Relaxed structures from a DFT study of AlI3 adsorbed on Al-terminated γ-TiAl(110) precovered with 8.8 CH3 per nm²

They can include metastable forms and reference structures, such as a clean host or a free molecule. Learned potentials proposed many of the starting structures, and made any amorphous part.

A slab (Al49C12H36I3Ti36), relaxed in rev-vdW-DF2 with the first 48 atoms held:
136
Lattice="12.1905 0 0 -4.0635 11.2331 0 0 0 27.5" pbc="T T F"
Al 0 1.404 6
Al 4.064 1.404 6
Al 8.127 1.404 6
Al 0 4.212 6
Al 4.064 4.212 6
Al 8.127 4.212 6
Al 0 7.021 6
Al 4.064 7.021 6
Al 8.127 7.021 6
Al 0 9.829 6
Al 4.064 9.829 6
Al 8.127 9.829 6
Ti 2.032 0 7.404
Ti 6.095 0 7.404
Ti 10.159 0 7.404
Ti 2.032 2.808 7.404
Ti 6.095 2.808 7.404
Ti 10.159 2.808 7.404
Ti -2.032 5.617 7.404
Ti 2.032 5.617 7.404
Ti 6.095 5.617 7.404
Ti -2.032 8.425 7.404
Ti 2.032 8.425 7.404
Ti 6.095 8.425 7.404
Al 0 1.404 8.808
Al 4.064 1.404 8.808
Al 8.127 1.404 8.808
Al 0 4.212 8.808
Al 4.064 4.212 8.808
Al 8.127 4.212 8.808
Al 0 7.021 8.808
Al 4.064 7.021 8.808
Al 8.127 7.021 8.808
Al 0 9.829 8.808
Al 4.064 9.829 8.808
Al 8.127 9.829 8.808
Ti 2.032 0 10.212
Ti 6.095 0 10.212
Ti 10.159 0 10.212
Ti 2.032 2.808 10.212
Ti 6.095 2.808 10.212
Ti 10.159 2.808 10.212
Ti -2.032 5.617 10.212
Ti 2.032 5.617 10.212
Ti 6.095 5.617 10.212
Ti -2.032 8.425 10.212
Ti 2.032 8.425 10.212
Ti 6.095 8.425 10.212
Al 0.016 1.427 11.595
Al 4.051 1.461 11.621
Al 0.017 4.231 11.585
Al 4.082 4.234 11.587
Al 8.133 4.18 11.626
Al 0.003 7.025 11.607
Al 8.151 7.009 11.588
Al 8.151 9.835 11.552
Al -0.024 9.868 11.609
Al 8.101 1.346 11.72
Al 4.034 7.029 11.737
Al 4.026 9.8 11.737
Ti 10.192 2.772 12.941
Ti -2.039 5.646 12.947
Ti -2.022 8.461 12.926
Ti 1.998 0.118 12.963
Ti 6.118 2.813 13.021
Ti 6.225 5.608 13.035
Ti 6.215 8.375 12.967
Ti 6.18 11.168 12.953
Ti 1.953 2.914 13.149
Ti 1.84 8.464 13.111
Ti 1.851 11.213 13.094
Ti 1.917 5.646 13.177
Al 4.149 4.288 14.146
Al -0.236 4.229 14.237
Al 8.245 9.836 14.218
Al 3.994 1.504 14.46
Al 4.218 7.076 14.562
Al -0.188 1.351 14.658
Al 8.614 1.364 14.651
Al -0.351 7.024 14.688
Al 8.505 7.085 14.708
Al -0.318 9.911 14.673
H 6.683 3.261 14.976
C 6.055 4.206 14.967
H 6.763 5.101 14.969
H 2.497 8.895 14.978
C 1.867 9.855 14.96
H 2.606 10.71 14.969
Al 9.308 4.205 15.063
Al 5.515 9.813 15.176
C 1.443 4.192 15.354
H 2.066 3.276 15.456
H 2.041 5.095 15.584
H 5.705 4.235 16.023
H 1.525 9.87 16.017
H 0.739 4.105 16.216
C 7.9 1.369 16.526
H 5.211 1.653 16.473
C 3.903 6.882 16.549
C -1.119 9.964 16.518
C -0.035 1.384 16.648
H 3.786 2.856 16.61
H -1.847 10.793 16.557
H 3.456 1.025 16.745
C 0.038 6.975 16.661
C 8.13 7.272 16.669
H -1.708 9.045 16.654
H 7.227 0.532 16.758
C 4.176 1.848 16.78
H 7.379 2.3 16.797
H 3.324 5.987 16.825
H 7.867 8.312 16.916
H 0.929 1.779 17.008
C 9.351 4.255 17.032
H 0.469 6.027 17.012
H 7.3 6.631 17.009
H 3.374 7.747 16.977
H 0.737 7.771 16.961
H -0.122 0.366 17.062
H 11.366 1.992 17.12
H 4.876 6.798 17.059
C 5.361 9.781 17.14
H 8.753 1.28 17.217
H -0.891 7.139 17.228
H 10.06 5.043 17.337
H 9.014 7.009 17.269
H 9.717 3.298 17.429
H -0.428 10.054 17.372
H 8.386 4.462 17.516
H 5.755 8.84 17.546
H 4.328 9.898 17.5
H 5.95 10.611 17.562
Al 4.466 1.967 18.819
I 5.837 4.127 19.064
I 1.652 11.068 19.467
I 2.186 2.224 19.884

A slab (Al49C12H36I3Ti36), relaxed in rev-vdW-DF2 with the first 48 atoms held:
136
Lattice="12.1905 0 0 -4.0635 11.2331 0 0 0 27.5" pbc="T T F"
Al 0 1.404 6
Al 4.064 1.404 6
Al 8.127 1.404 6
Al 0 4.212 6
Al 4.064 4.212 6
Al 8.127 4.212 6
Al 0 7.021 6
Al 4.064 7.021 6
Al 8.127 7.021 6
Al 0 9.829 6
Al 4.064 9.829 6
Al 8.127 9.829 6
Ti 2.032 0 7.404
Ti 6.095 0 7.404
Ti 10.159 0 7.404
Ti 2.032 2.808 7.404
Ti 6.095 2.808 7.404
Ti 10.159 2.808 7.404
Ti -2.032 5.617 7.404
Ti 2.032 5.617 7.404
Ti 6.095 5.617 7.404
Ti -2.032 8.425 7.404
Ti 2.032 8.425 7.404
Ti 6.095 8.425 7.404
Al 0 1.404 8.808
Al 4.064 1.404 8.808
Al 8.127 1.404 8.808
Al 0 4.212 8.808
Al 4.064 4.212 8.808
Al 8.127 4.212 8.808
Al 0 7.021 8.808
Al 4.064 7.021 8.808
Al 8.127 7.021 8.808
Al 0 9.829 8.808
Al 4.064 9.829 8.808
Al 8.127 9.829 8.808
Ti 2.032 0 10.212
Ti 6.095 0 10.212
Ti 10.159 0 10.212
Ti 2.032 2.808 10.212
Ti 6.095 2.808 10.212
Ti 10.159 2.808 10.212
Ti -2.032 5.617 10.212
Ti 2.032 5.617 10.212
Ti 6.095 5.617 10.212
Ti -2.032 8.425 10.212
Ti 2.032 8.425 10.212
Ti 6.095 8.425 10.212
Al 0.016 1.425 11.595
Al 4.05 1.459 11.631
Al 0.018 4.229 11.584
Al 4.082 4.233 11.582
Al 8.134 4.178 11.626
Al 0.002 7.026 11.605
Al 8.151 7.007 11.586
Al 8.151 9.834 11.551
Al -0.023 9.865 11.612
Al 8.1 1.346 11.717
Al 4.035 7.026 11.733
Al 4.026 9.798 11.735
Ti 10.191 2.77 12.939
Ti -2.038 5.644 12.946
Ti -2.026 8.456 12.926
Ti 6.177 11.168 12.949
Ti 1.994 0.114 12.968
Ti 6.113 2.809 13.019
Ti 6.229 5.604 13.035
Ti 6.211 8.37 12.965
Ti 1.953 2.908 13.149
Ti 1.847 8.458 13.111
Ti 1.857 11.209 13.096
Ti 1.913 5.647 13.171
Al 4.145 4.291 14.136
Al -0.233 4.225 14.236
Al 8.237 9.831 14.215
Al 3.991 1.5 14.527
Al -0.177 1.346 14.647
Al 8.595 1.361 14.636
Al 4.21 7.07 14.56
Al -0.34 7.019 14.684
Al 8.488 7.077 14.7
Al -0.314 9.898 14.66
H 6.67 3.249 14.973
C 6.046 4.198 14.964
H 6.758 5.092 14.964
H 2.501 8.892 14.971
C 1.865 9.85 14.96
H 2.596 10.713 14.969
Al 9.3 4.201 15.053
Al 5.495 9.809 15.159
H 2.075 3.269 15.447
C 1.445 4.183 15.359
H 2.039 5.089 15.587
H 5.695 4.232 16.018
H 1.527 9.857 16.017
H 0.746 4.087 16.223
C 7.896 1.367 16.52
C -1.126 9.948 16.505
H -1.831 10.794 16.547
C -0.053 1.376 16.64
C 3.924 6.847 16.551
H -1.738 9.042 16.622
H 7.223 0.529 16.75
H 5.265 1.685 16.672
C 4.174 1.794 16.664
C 0.029 6.964 16.662
C 8.123 7.269 16.664
H 7.379 2.3 16.789
H 3.755 2.799 16.777
H 3.385 5.925 16.822
H 3.549 0.943 16.949
H 7.855 8.308 16.909
H 0.912 1.762 17.005
C 9.337 4.252 17.025
H 0.443 6.009 17.013
H 7.296 6.625 17.006
H 0.739 7.75 16.966
H 3.36 7.684 16.989
H 12.038 0.358 17.051
H 11.349 1.991 17.105
H 4.902 6.802 17.055
C 5.331 9.772 17.124
H 8.75 1.277 17.21
H -0.902 7.141 17.223
H 10.047 5.038 17.33
H 9.009 7.012 17.262
H 9.7 3.294 17.424
H -0.438 10.002 17.365
H 8.372 4.463 17.506
H 5.742 8.838 17.529
H 4.294 9.867 17.479
H 5.903 10.612 17.551
Al 4.465 1.941 18.839
I 5.801 4.099 19.068
I 1.645 11.05 19.459
I 2.163 2.165 19.834

A slab (Al49C12H36I3Ti36), relaxed in rev-vdW-DF2 with the first 48 atoms held:
136
Lattice="12.1905 0 0 -4.0635 11.2331 0 0 0 27.5" pbc="T T F"
Al 0 1.404 6
Al 4.064 1.404 6
Al 8.127 1.404 6
Al 0 4.212 6
Al 4.064 4.212 6
Al 8.127 4.212 6
Al 0 7.021 6
Al 4.064 7.021 6
Al 8.127 7.021 6
Al 0 9.829 6
Al 4.064 9.829 6
Al 8.127 9.829 6
Ti 2.032 0 7.404
Ti 6.095 0 7.404
Ti 10.159 0 7.404
Ti 2.032 2.808 7.404
Ti 6.095 2.808 7.404
Ti 10.159 2.808 7.404
Ti -2.032 5.617 7.404
Ti 2.032 5.617 7.404
Ti 6.095 5.617 7.404
Ti -2.032 8.425 7.404
Ti 2.032 8.425 7.404
Ti 6.095 8.425 7.404
Al 0 1.404 8.808
Al 4.064 1.404 8.808
Al 8.127 1.404 8.808
Al 0 4.212 8.808
Al 4.064 4.212 8.808
Al 8.127 4.212 8.808
Al 0 7.021 8.808
Al 4.064 7.021 8.808
Al 8.127 7.021 8.808
Al 0 9.829 8.808
Al 4.064 9.829 8.808
Al 8.127 9.829 8.808
Ti 2.032 0 10.212
Ti 6.095 0 10.212
Ti 10.159 0 10.212
Ti 2.032 2.808 10.212
Ti 6.095 2.808 10.212
Ti 10.159 2.808 10.212
Ti -2.032 5.617 10.212
Ti 2.032 5.617 10.212
Ti 6.095 5.617 10.212
Ti -2.032 8.425 10.212
Ti 2.032 8.425 10.212
Ti 6.095 8.425 10.212
Al 0.022 1.351 11.646
Al 4.063 1.399 11.58
Al 0.026 4.214 11.61
Al 4.043 4.211 11.628
Al 0.03 7.028 11.561
Al 4.05 7.033 11.648
Al 0.026 9.818 11.613
Al 4.042 9.857 11.613
Al 8.104 1.416 11.662
Al 8.107 4.216 11.696
Al 8.137 7.045 11.675
Al 8.127 9.805 11.697
Ti 10.226 2.806 12.948
Ti -1.969 5.605 12.933
Ti 10.113 0.017 13.042
Ti 2.003 2.815 12.973
Ti 6.019 2.8 12.994
Ti 2.01 5.649 13.036
Ti 6.033 5.622 12.982
Ti -1.942 8.43 13.001
Ti 6.007 8.468 13.006
Ti -1.949 11.18 13.014
Ti 1.993 11.227 13.017
Ti 2.046 8.415 13.092
Al -0.092 7.014 14.205
Al 3.929 1.402 14.296
Al 4.034 9.887 14.441
Al -0.006 1.405 14.517
Al 8.37 4.119 14.509
Al 4.075 4.215 14.497
H 7.25 6.155 14.536
H 7.34 7.921 14.487
Al -0.086 4.208 14.565
Al 0.046 9.805 14.61
C 6.609 7.081 14.698
Al 4.498 7.053 14.835
H -2.807 8.865 14.798
C -2.109 9.766 14.83
H -2.779 10.69 14.779
H 6.609 0.562 14.882
C 5.917 1.478 14.893
H 6.582 2.395 14.909
H 2.384 5.967 15.005
C 1.753 6.925 14.99
H 2.393 7.878 15.055
Al 9.449 1.532 15.185
Al 9.719 6.357 15.324
Al 6.675 10.204 15.274
H 6.509 7.095 15.797
H -1.843 9.79 15.906
H 5.589 1.449 15.955
H 1.383 6.904 16.039
C 3.799 3.721 16.434
C 7.637 4.283 16.409
C 0.539 1.303 16.467
H 6.97 5.148 16.522
H 1.341 2.042 16.6
H 3.319 2.74 16.575
C 0.023 4.478 16.555
H 7.041 3.393 16.659
H 0.955 0.33 16.759
C 4.38 6.833 16.82
H 1.012 4.191 16.945
H 3.149 4.458 16.93
H -0.148 5.516 16.883
H 4.756 3.693 16.98
H -0.722 3.855 17.071
H 4.933 5.928 17.111
C 7.182 9.618 17.088
H -0.261 1.552 17.177
C 9.351 1.762 17.16
H 8.425 4.359 17.17
C 9.439 6.89 17.193
H 8.262 9.43 17.171
Al 0.754 9.756 17.173
I 3.406 10.171 17.211
H 3.375 6.765 17.255
H 4.873 7.69 17.3
H 9.896 2.679 17.431
H 8.369 6.945 17.443
H -2.285 7.853 17.442
H 6.66 8.704 17.409
H 8.322 1.862 17.528
H 9.812 0.923 17.699
H 6.939 10.408 17.814
H 9.897 6.137 17.854
I 3.84 0.494 18.477
I 0.643 7.696 18.706

A slab (Al49C12H36I3Ti36), relaxed in rev-vdW-DF2 with the first 48 atoms held:
136
Lattice="12.1905 0 0 -4.0635 11.2331 0 0 0 27.5" pbc="T T F"
Al 0 1.404 6
Al 4.064 1.404 6
Al 8.127 1.404 6
Al 0 4.212 6
Al 4.064 4.212 6
Al 8.127 4.212 6
Al 0 7.021 6
Al 4.064 7.021 6
Al 8.127 7.021 6
Al 0 9.829 6
Al 4.064 9.829 6
Al 8.127 9.829 6
Ti 2.032 0 7.404
Ti 6.095 0 7.404
Ti 10.159 0 7.404
Ti 2.032 2.808 7.404
Ti 6.095 2.808 7.404
Ti 10.159 2.808 7.404
Ti -2.032 5.617 7.404
Ti 2.032 5.617 7.404
Ti 6.095 5.617 7.404
Ti -2.032 8.425 7.404
Ti 2.032 8.425 7.404
Ti 6.095 8.425 7.404
Al 0 1.404 8.808
Al 4.064 1.404 8.808
Al 8.127 1.404 8.808
Al 0 4.212 8.808
Al 4.064 4.212 8.808
Al 8.127 4.212 8.808
Al 0 7.021 8.808
Al 4.064 7.021 8.808
Al 8.127 7.021 8.808
Al 0 9.829 8.808
Al 4.064 9.829 8.808
Al 8.127 9.829 8.808
Ti 2.032 0 10.212
Ti 6.095 0 10.212
Ti 10.159 0 10.212
Ti 2.032 2.808 10.212
Ti 6.095 2.808 10.212
Ti 10.159 2.808 10.212
Ti -2.032 5.617 10.212
Ti 2.032 5.617 10.212
Ti 6.095 5.617 10.212
Ti -2.032 8.425 10.212
Ti 2.032 8.425 10.212
Ti 6.095 8.425 10.212
Al 0.023 1.351 11.646
Al 4.064 1.4 11.579
Al 0.026 4.215 11.61
Al 4.043 4.211 11.628
Al 0.03 7.029 11.561
Al 4.05 7.032 11.647
Al 0.026 9.819 11.612
Al 4.041 9.857 11.613
Al 8.104 1.416 11.662
Al 8.108 4.216 11.696
Al 8.137 7.045 11.675
Al 8.127 9.806 11.697
Ti 10.226 2.805 12.945
Ti -1.969 5.607 12.933
Ti 10.111 0.016 13.042
Ti 2.004 2.815 12.973
Ti 6.021 2.801 12.993
Ti 2.01 5.649 13.036
Ti 6.033 5.623 12.982
Ti -1.942 8.431 13.001
Ti 6.006 8.467 13.005
Ti -1.947 11.181 13.013
Ti 1.993 11.228 13.017
Ti 2.046 8.416 13.091
Al -0.093 7.015 14.205
Al 3.931 1.403 14.296
Al 4.033 9.886 14.441
Al -0.008 1.404 14.515
Al 8.375 4.121 14.511
Al 4.075 4.215 14.496
H 7.251 6.155 14.537
H 7.342 7.921 14.488
Al -0.088 4.208 14.565
Al 0.046 9.806 14.61
C 6.61 7.082 14.698
Al 4.499 7.053 14.836
H -2.809 8.87 14.797
C -2.11 9.77 14.828
H -2.779 10.695 14.778
H 6.61 0.564 14.882
C 5.919 1.48 14.893
H 6.583 2.397 14.909
H 2.385 5.969 15.004
C 1.754 6.928 14.989
H 2.394 7.88 15.052
Al 9.449 1.531 15.184
Al 9.716 6.366 15.321
Al 6.672 10.202 15.274
H 6.509 7.096 15.797
H -1.843 9.794 15.904
H 5.591 1.451 15.955
H 1.385 6.908 16.038
C 3.803 3.721 16.433
C 7.639 4.283 16.41
C 0.539 1.305 16.464
H 6.971 5.148 16.521
H 1.358 2.026 16.59
H 3.331 2.736 16.576
C 0.024 4.478 16.554
H 7.043 3.393 16.661
H 0.933 0.326 16.764
C 4.381 6.832 16.82
H 1.003 4.167 16.949
H 3.147 4.453 16.928
H -0.123 5.52 16.877
H 4.76 3.702 16.979
H -0.741 3.876 17.068
H 4.937 5.93 17.111
C 7.179 9.618 17.088
H -0.255 1.578 17.171
C 9.351 1.761 17.159
H 8.426 4.361 17.171
C 9.439 6.896 17.192
H 8.258 9.426 17.172
Al 0.754 9.754 17.171
I 3.404 10.173 17.213
H 3.375 6.76 17.255
H 4.869 7.692 17.3
H 9.894 2.68 17.429
H 8.371 6.949 17.445
H -2.286 7.861 17.441
H 6.654 8.707 17.412
H 8.323 1.858 17.529
H 9.816 0.923 17.696
H 9.902 6.144 17.85
H 6.94 10.411 17.813
I 3.824 0.486 18.473
I 0.645 7.696 18.707

A slab (Al49C12H36I3Ti36), relaxed in rev-vdW-DF2 with the first 48 atoms held:
136
Lattice="12.1905 0 0 -4.0635 11.2331 0 0 0 27.5" pbc="T T F"
Al 0 1.404 6
Al 4.064 1.404 6
Al 8.127 1.404 6
Al 0 4.212 6
Al 4.064 4.212 6
Al 8.127 4.212 6
Al 0 7.021 6
Al 4.064 7.021 6
Al 8.127 7.021 6
Al 0 9.829 6
Al 4.064 9.829 6
Al 8.127 9.829 6
Ti 2.032 0 7.404
Ti 6.095 0 7.404
Ti 10.159 0 7.404
Ti 2.032 2.808 7.404
Ti 6.095 2.808 7.404
Ti 10.159 2.808 7.404
Ti -2.032 5.617 7.404
Ti 2.032 5.617 7.404
Ti 6.095 5.617 7.404
Ti -2.032 8.425 7.404
Ti 2.032 8.425 7.404
Ti 6.095 8.425 7.404
Al 0 1.404 8.808
Al 4.064 1.404 8.808
Al 8.127 1.404 8.808
Al 0 4.212 8.808
Al 4.064 4.212 8.808
Al 8.127 4.212 8.808
Al 0 7.021 8.808
Al 4.064 7.021 8.808
Al 8.127 7.021 8.808
Al 0 9.829 8.808
Al 4.064 9.829 8.808
Al 8.127 9.829 8.808
Ti 2.032 0 10.212
Ti 6.095 0 10.212
Ti 10.159 0 10.212
Ti 2.032 2.808 10.212
Ti 6.095 2.808 10.212
Ti 10.159 2.808 10.212
Ti -2.032 5.617 10.212
Ti 2.032 5.617 10.212
Ti 6.095 5.617 10.212
Ti -2.032 8.425 10.212
Ti 2.032 8.425 10.212
Ti 6.095 8.425 10.212
Al 0.013 1.367 11.61
Al 4.061 1.362 11.61
Al 0.026 4.208 11.608
Al 4.048 4.181 11.552
Al 4.053 7.015 11.572
Al 8.117 9.806 11.585
Al 4.087 9.868 11.599
Al 8.138 1.493 11.652
Al 8.135 4.234 11.722
Al -0.016 7.044 11.665
Al 8.125 6.961 11.685
Al 0.001 9.83 11.677
Ti 2.06 5.605 12.895
Ti 2.126 8.472 12.942
Ti 6.152 0.091 12.985
Ti 10.152 0.073 12.969
Ti 2.051 2.671 12.956
Ti 5.99 2.844 13.01
Ti 5.938 5.604 12.998
Ti -2.096 8.418 13.001
Ti 6.034 8.383 12.955
Ti 10.326 2.832 13.053
Ti -1.923 5.577 13.107
Ti -2.071 11.166 13.076
Al 3.86 4.173 14.248
Al 7.92 9.796 14.255
Al 8.154 1.493 14.498
Al 0.337 7.086 14.477
Al 7.941 7.058 14.483
Al 4.071 9.859 14.525
Al 4.075 1.365 14.594
Al 0.307 4.169 14.567
Al 3.809 7 14.597
Al -0.086 1.362 14.67
H 6.564 3.367 14.903
C 5.843 4.247 14.898
H 6.479 5.201 14.892
C -2.29 9.745 14.944
H -1.633 8.822 14.953
Al 1.123 9.851 14.993
H -1.604 10.672 14.981
Al 9.94 3.439 15.519
H 5.536 4.259 15.969
H -2.648 9.744 15.993
H -1.347 6.119 16.274
C -0.57 6.895 16.269
C 4.779 9.839 16.413
C 7.729 1.573 16.483
C 0.906 4.086 16.492
C 8.011 6.78 16.463
H 5.417 8.953 16.537
H 7.028 0.739 16.644
C 0.061 0.859 16.619
H 1.475 3.152 16.612
C 3.826 6.767 16.579
H -1.029 7.826 16.623
H 5.404 10.727 16.578
C 4.093 1.659 16.746
H 1.599 4.924 16.658
H 5.187 1.689 16.831
H 7.238 2.499 16.814
H 3.54 2.602 16.825
H 7.986 5.726 16.774
H 7.656 11.149 16.84
H 1.111 0.731 16.931
H 3.46 5.774 16.881
H 8.893 7.243 16.93
H 7.11 7.263 16.879
C 0.837 9.71 16.939
H 0.203 6.599 16.996
H 4.828 6.879 17.018
H 3.58 0.764 17.114
H 3.169 7.515 17.053
H 8.578 1.395 17.157
H 3.993 9.817 17.185
H -0.365 1.621 17.288
H 0.152 4.11 17.288
H 1.205 8.737 17.297
H -0.202 9.813 17.287
C 9.758 3.784 17.452
H 1.431 10.482 17.452
H 8.706 3.861 17.763
H 10.269 4.708 17.756
H 10.202 2.951 18.022
I 5.617 4.365 18.881
Al 4.405 2.127 18.965
I 2.07 2.213 19.896
I 5.904 0.413 20.047

A slab (Al49C12H36I3Ti36), relaxed in rev-vdW-DF2 with the first 48 atoms held:
136
Lattice="12.1905 0 0 -4.0635 11.2331 0 0 0 30" pbc="T T F"
Al 0 1.404 6
Al 4.064 1.404 6
Al 8.127 1.404 6
Al 0 4.212 6
Al 4.064 4.212 6
Al 8.127 4.212 6
Al 0 7.021 6
Al 4.064 7.021 6
Al 8.127 7.021 6
Al 0 9.829 6
Al 4.064 9.829 6
Al 8.127 9.829 6
Ti 2.032 0 7.404
Ti 6.095 0 7.404
Ti 10.159 0 7.404
Ti 2.032 2.808 7.404
Ti 6.095 2.808 7.404
Ti 10.159 2.808 7.404
Ti -2.032 5.617 7.404
Ti 2.032 5.617 7.404
Ti 6.095 5.617 7.404
Ti -2.032 8.425 7.404
Ti 2.032 8.425 7.404
Ti 6.095 8.425 7.404
Al 0 1.404 8.808
Al 4.064 1.404 8.808
Al 8.127 1.404 8.808
Al 0 4.212 8.808
Al 4.064 4.212 8.808
Al 8.127 4.212 8.808
Al 0 7.021 8.808
Al 4.064 7.021 8.808
Al 8.127 7.021 8.808
Al 0 9.829 8.808
Al 4.064 9.829 8.808
Al 8.127 9.829 8.808
Ti 2.032 0 10.212
Ti 6.095 0 10.212
Ti 10.159 0 10.212
Ti 2.032 2.808 10.212
Ti 6.095 2.808 10.212
Ti 10.159 2.808 10.212
Ti -2.032 5.617 10.212
Ti 2.032 5.617 10.212
Ti 6.095 5.617 10.212
Ti -2.032 8.425 10.212
Ti 2.032 8.425 10.212
Ti 6.095 8.425 10.212
Al 4.072 1.399 11.58
Al 4.051 4.216 11.633
Al 0.033 6.985 11.628
Al 4.04 7.017 11.623
Al 0.015 9.814 11.6
Al 4.048 9.863 11.574
Al 0.027 1.383 11.667
Al 8.101 1.413 11.659
Al 0.026 4.227 11.658
Al 8.093 4.224 11.668
Al 8.113 7.047 11.684
Al 8.141 9.805 11.695
Ti 10.165 2.844 12.947
Ti 6.036 0.004 13.048
Ti 10.138 0.005 12.96
Ti 2.092 2.803 12.954
Ti 6.045 2.794 12.999
Ti 6.005 5.636 13.009
Ti 10.119 5.623 12.966
Ti -1.949 8.394 13.007
Ti 2.059 8.446 12.98
Ti 6 8.447 12.991
Ti -1.937 11.18 13
Ti 2.04 5.62 13.185
Al 4.066 9.925 14.233
Al 3.944 1.397 14.307
Al -0.006 6.992 14.356
Al -0.143 1.465 14.458
Al 8.155 4.205 14.495
Al 0.082 9.751 14.502
Al 4.169 4.176 14.563
Al 4.082 7.165 14.626
H 6.99 7.907 14.689
H 6.826 6.105 14.755
C 6.216 7.07 14.793
H -2.76 8.92 14.802
C -2.055 9.822 14.845
H -2.733 10.73 14.814
H 6.62 0.515 14.918
C 5.938 1.448 14.902
H 6.613 2.363 14.894
Al 9.275 1.501 15.03
Al -1.323 4.053 15.134
H 2.327 5.64 15.225
Al 9.512 6.603 15.229
Al 6.674 10.244 15.209
C 1.209 5.693 15.378
H 0.911 4.651 15.568
H 5.991 7.111 15.874
H -1.778 9.813 15.919
H 5.631 1.442 15.967
C 0.688 1.556 16.297
H 1.337 2.444 16.375
H 1.166 6.205 16.357
H 1.334 0.689 16.484
C 7.588 4.292 16.462
C 4.014 3.948 16.573
C 3.62 7.482 16.555
H 2.609 7.907 16.628
H 6.896 3.464 16.676
H 7.038 5.218 16.682
H 4.221 2.913 16.896
H 3.006 4.195 16.941
C 9.084 1.371 17.003
H 4.303 8.235 16.985
H -0.053 1.6 17.11
C -1.009 4.275 17.091
H 4.733 4.595 17.101
C 9.131 7.11 17.094
C 7.033 9.807 17.092
H 8.414 4.227 17.179
H 3.657 6.589 17.197
H 8.962 0.335 17.34
H 8.058 7.274 17.263
H 8.084 9.538 17.254
H 8.246 1.959 17.397
H -0.103 3.753 17.425
H -0.893 5.328 17.375
H -2.532 8.021 17.411
H 10.006 1.762 17.461
H 6.413 8.978 17.471
H 10.336 3.869 17.664
H 6.83 10.688 17.717
H 9.445 6.298 17.766
Al 0.341 9.412 18.202
I 2.343 10.892 18.279
I -1.748 10.581 18.934
I 0.63 7.106 19.132

A slab (Al48C12H36Ti36), relaxed in rev-vdW-DF2 with the first 48 atoms held:
132
Lattice="12.1905 0 0 -4.0635 11.2331 0 0 0 27.5" pbc="T T F"
Al 0 1.404 6
Al 4.064 1.404 6
Al 8.127 1.404 6
Al 0 4.212 6
Al 4.064 4.212 6
Al 8.127 4.212 6
Al 0 7.021 6
Al 4.064 7.021 6
Al 8.127 7.021 6
Al 0 9.829 6
Al 4.064 9.829 6
Al 8.127 9.829 6
Ti 2.032 0 7.404
Ti 6.095 0 7.404
Ti 10.159 0 7.404
Ti 2.032 2.808 7.404
Ti 6.095 2.808 7.404
Ti 10.159 2.808 7.404
Ti -2.032 5.617 7.404
Ti 2.032 5.617 7.404
Ti 6.095 5.617 7.404
Ti -2.032 8.425 7.404
Ti 2.032 8.425 7.404
Ti 6.095 8.425 7.404
Al 0 1.404 8.808
Al 4.064 1.404 8.808
Al 8.127 1.404 8.808
Al 0 4.212 8.808
Al 4.064 4.212 8.808
Al 8.127 4.212 8.808
Al 0 7.021 8.808
Al 4.064 7.021 8.808
Al 8.127 7.021 8.808
Al 0 9.829 8.808
Al 4.064 9.829 8.808
Al 8.127 9.829 8.808
Ti 2.032 0 10.212
Ti 6.095 0 10.212
Ti 10.159 0 10.212
Ti 2.032 2.808 10.212
Ti 6.095 2.808 10.212
Ti 10.159 2.808 10.212
Ti -2.032 5.617 10.212
Ti 2.032 5.617 10.212
Ti 6.095 5.617 10.212
Ti -2.032 8.425 10.212
Ti 2.032 8.425 10.212
Ti 6.095 8.425 10.212
Al 0.02 1.377 11.63
Al 4.058 1.403 11.592
Al 0.029 4.225 11.61
Al 4.037 4.211 11.638
Al 0.032 7.037 11.561
Al 0.004 9.832 11.591
Al 4.048 9.849 11.603
Al 8.114 1.412 11.687
Al 8.113 4.211 11.707
Al 4.044 7.034 11.658
Al 8.134 7.017 11.668
Al 8.138 9.794 11.661
Ti 1.985 2.849 13.011
Ti 6.016 2.813 13.038
Ti 10.239 2.817 12.989
Ti -1.954 5.597 12.951
Ti 6.006 5.592 13.021
Ti -1.993 8.433 12.977
Ti 6.061 8.424 12.979
Ti -2.014 11.209 12.994
Ti 6.134 11.22 12.984
Ti 6.05 0.004 13.092
Ti 2.018 5.661 13.086
Ti 2.031 8.451 13.14
Al -0.109 7.034 14.176
Al 3.905 1.425 14.282
Al -0.007 9.845 14.297
Al 4.13 9.873 14.252
Al 8.371 4.106 14.541
H 7.343 7.836 14.495
Al -0.077 1.421 14.593
Al -0.086 4.232 14.637
Al 4.04 4.218 14.597
H 7.151 6.071 14.622
C 6.567 7.043 14.739
Al 4.461 7.087 14.837
H -2.716 8.871 14.884
C -2.033 9.777 14.895
H -2.702 10.694 14.87
H 6.575 0.572 15
Al 9.229 1.398 15.049
C 5.884 1.485 14.966
H 6.533 2.419 14.968
C 1.696 6.985 15.05
H 2.332 6.03 15.073
H 2.329 7.929 15.137
Al 6.727 10.151 15.208
Al 9.792 6.274 15.364
H 6.478 7.104 15.837
H -1.697 9.792 15.949
H 5.523 1.496 16.013
H 1.28 6.946 16.074
C 0.482 1.267 16.543
C 7.863 4.31 16.519
C 3.953 3.867 16.593
C 0.039 4.467 16.648
H 1.331 1.952 16.681
H 0.817 0.265 16.843
H 3.675 2.825 16.832
H 7.111 3.542 16.755
H 7.411 5.276 16.789
C 4.186 7.207 16.833
C 8.769 1.183 16.985
H 0.982 4.042 17.023
H -0.001 5.511 16.998
H 4.919 4.077 17.081
H 3.195 4.504 17.073
C 7.097 9.58 17.064
H 7.74 1.497 17.212
H -0.315 1.573 17.239
H -0.782 3.931 17.153
H 8.717 4.138 17.192
H 3.267 6.733 17.201
C -2.445 6.902 17.237
H 4.16 8.261 17.158
H 8.15 9.293 17.199
H 8.877 0.142 17.325
H 5.019 6.719 17.364
H -1.767 7.756 17.402
H 6.473 8.733 17.383
H 8.736 7.209 17.547
H 9.439 1.808 17.599
H 6.902 10.418 17.75
H -2.128 6.09 17.909
